Computed values

According to DFT (PBEsol), the (11-20) surface of SrPdNiZn [R3m] (6.4 Å film) has a D(E) averaged from about 0.2 eV below to about 0.2 eV above EF of 0.663 states/eV per atom. According to r2SCAN+SOC, a (110) slab of NbW2Ge2Si4 [I4mm, No. 107] (film thickness 6.9 Å) has a D(E) averaged from about 0.2 eV below to about 0.2 eV above EF of 0.622 states/eV per atom. According to optB86b-vdW, a (11-20) slab of BaIrNiCu [R3m, No. 160] (film thickness 8.4 Å) has a D(E) averaged from about 0.2 eV below to about 0.2 eV above EF of 1.108 states/eV per atom. At the DFT (PBEsol) level, a (110) slab of Sn4BiTe5 [I4/m, No. 87] (film thickness 7.0 Å) shows a D(E) averaged from about 0.2 eV below to about 0.2 eV above EF of 0.407 states/eV per atom. According to DFT (PBEsol), a (110) slab of TiTa2Te4 [C2/m, No. 12] (film thickness 10.4 Å) has a D(E) averaged from about 0.2 eV below to about 0.2 eV above EF of 0.610 states/eV per atom, a spin polarization around the Fermi energy of 6.92 % and a largest atomic spin magnetic moment of 0.739 Bohr magnetons. According to BEEF-vdW, a (110) film of MnFeAl2 (~8 Å thick) has a D(E) averaged from about 0.2 eV below to about 0.2 eV above EF of 0.713 states/eV per atom, a spin polarization around the Fermi energy of -41.77 % and a largest atomic spin magnetic moment of 2.899 Bohr magnetons. At the r2SCAN+rVV10 level, a (001) slab of Ru4Ni3 [C2/m, No. 12] (film thickness 7.6 Å) shows a D(E) averaged from about 0.2 eV below to about 0.2 eV above EF of 1.317 states/eV per atom. According to DFT (PBEsol), TaIr2Cu [I4/mmm, No. 139] has a D(E) averaged from about 0.2 eV below to about 0.2 eV above EF of 0.544 states/eV per atom, a ⟨vF⟩ of 5.298 10⁵ m/s, an arithmetic mean of the Voigt and Reuss shear moduli of 116.2 GPa, a VRH Young's modulus of 307.7 GPa, an elastic stiffness coefficient c11 of 391.4 GPa and an elastic stiffness coefficient c12 of 208.0 GPa. According to r2SCAN meta-GGA, a (10-10) slab of PtAg5 [P-62m, No. 189] (film thickness 17.0 Å) has a D(E) averaged from about 0.2 eV below to about 0.2 eV above EF of 0.277 states/eV per atom. According to DFT (PBEsol), a (110) slab of AuCu2Zn [Pmm2, No. 25] (film thickness 10.8 Å) has a D(E) averaged from about 0.2 eV below to about 0.2 eV above EF of 0.353 states/eV per atom. At the r2SCAN+SOC level, CeHg [Pm-3m, No. 221] shows a D(E) averaged from about 0.2 eV below to about 0.2 eV above EF of 1.327 states/eV per atom, a largest atomic spin magnetic moment of 1.121 Bohr magnetons and a largest orbital moment magnitude on any atom of 0.216 Bohr magnetons. According to HSE06 hybrid DFT, a (11-20) slab of TaAs [P6_3/mmc, No. 194] (film thickness 10.0 Å) has a D(E) averaged from about 0.2 eV below to about 0.2 eV above EF of 0.294 states/eV per atom. According to r2SCAN meta-GGA, a (110) film of Mn2As (ca. 8 Å thick, outermost manganese exchanged for copper) has a D(E) averaged from about 0.2 eV below to about 0.2 eV above EF of 0.465 states/eV per atom, a spin polarization around the Fermi energy of 18.06 % and a largest atomic spin magnetic moment of 3.701 Bohr magnetons. According to DFT (PBEsol), Mg6In2N [Fm-3m] has a D(E) averaged from about 0.2 eV below to about 0.2 eV above EF of 0.450 states/eV per atom. According to DFT (PBEsol), the (0001) surface of Y4RuIr2 [R-3m] (15.5 Å film) has a D(E) averaged from about 0.2 eV below to about 0.2 eV above EF of 0.545 states/eV per atom. At the r2SCAN meta-GGA level, the (101) surface of SrGa6 [P4/nbm] (9.5 Å film) (remark: doubtful) shows a D(E) averaged from about 0.2 eV below to about 0.2 eV above EF of 0.343 states/eV per atom. At the DFT-LDA level, a (010) slab of Zr5In [Cmmm, No. 65] (film thickness 13.6 Å) shows a D(E) averaged from about 0.2 eV below to about 0.2 eV above EF of 1.473 states/eV per atom. According to r2SCAN meta-GGA, MgZrAl [P-62m, No. 189] has a D(E) averaged from about 0.2 eV below to about 0.2 eV above EF of 0.489 states/eV per atom. At the DFT (PBEsol) level, a (11-20) slab of CoAuIn [P3m1, No. 156] (film thickness 8.9 Å) shows a D(E) averaged from about 0.2 eV below to about 0.2 eV above EF of 0.840 states/eV per atom, a spin polarization around the Fermi energy of -47.06 % and a largest atomic spin magnetic moment of 1.602 Bohr magnetons. According to DFT-LDA, Ru2Co3 [Immm, No. 71] has a D(E) averaged from about 0.2 eV below to about 0.2 eV above EF of 1.458 states/eV per atom, a spin polarization around the Fermi energy of -27.20 % and a largest atomic spin magnetic moment of 1.435 Bohr magnetons. At the N12 level, Hf3Se [Cmcm, No. 63] shows a D(E) averaged from about 0.2 eV below to about 0.2 eV above EF of 0.642 states/eV per atom. According to r2SCAN meta-GGA, the (0001) surface of Ag3Sn [P63/mmc] (7.1 Å film) (remark: doubtful: the k-mesh, or the interpolation on it, may be too coarse) has a D(E) averaged from about 0.2 eV below to about 0.2 eV above EF of 0.353 states/eV per atom. At the MS1 level, a sheet of UNI [P4/nmm, No. 129] (layer count 1) (remark: doubtful) shows a D(E) averaged from about 0.2 eV below to about 0.2 eV above EF of 0.960 states/eV per atom and a spin polarization around the Fermi energy of 100 %. At the r2SCAN+D3(BJ) level, a sheet of TaNi2Te2 [Pnma, No. 62] (2-layer-thick film) shows a D(E) averaged from about 0.2 eV below to about 0.2 eV above EF of 0.474 states/eV per atom.